Simulation summary

optB86b-vdW predicts that BiTi2NCl2 (P2/m) has a density ρ of 5.38 g/cm³ and a density of states at the Fermi energy of 0.372 per eV per atom. r2SCAN+rVV10 predicts that K2LiAlP2 (Ibam) has a density ρ of 2.13 g/cm³, an energy above the convex hull of competing phases of -81 meV atom⁻¹ and a cohesive energy of the solid of 3.18 eV atom⁻¹. r2SCAN gives LaBeSi3 (I4mm) a density ρ of 4.41 g/cm³, an energy above the convex hull of competing phases of 192 meV atom⁻¹, a cohesive energy of the solid of 4.60 eV atom⁻¹ and a density of states at the Fermi energy of 0.35 per eV per atom. r2SCAN gives LuNbO4 (P2/c) a density ρ of 7.80 g/cm³, an energy above the convex hull of competing phases of 5 meV atom⁻¹ and a cohesive energy of the solid of 7.11 eV atom⁻¹.